compound	symmetry	method	remark	formation energy [eV per atom]	experiment
LiPF$_4$	P$\bar{4}$3m	PBEsol	-	-2.1	-
cubic germanium telluride	-	MACE-MPA-0 (machine-learned potential)	doubtful: it includes the strain energy of another functional's geometry	-0.1	GeTe (R3m): formation enthalpy = -7.8 kcal/mol (298 K)